Computed values

formula & case & theory & shortest distance from the molecule's H to an inhibitor's N [Å] & height of the precursor's Ru above the undisturbed layer's top heavy atom [Å] & net Bader charge of the adsorbed molecule [e] \\
\hline
clean copper (111) surface & bis(ethylcyclopentadienyl)ruthenium adsorbed on a full inhibitor layer of 1,2,4-triazole (bound by triazole → C2H2N3* + ½ H2; 5.4 per nm²), 1.48 nm² cell & r2SCAN+rVV10 & 2.55 & 3.6 & 0.31 \\
clean ruthenium (0001) surface & tricarbonyl(trimethylenemethane)ruthenium adsorbed on a full inhibitor layer of imidazole (bound by imidazole → C3H3N2* + ½ H2; 4.4 per nm²), 1.57 nm² cell & r2SCAN+rVV10 & 2.53 & 2.2 & -0.01 \\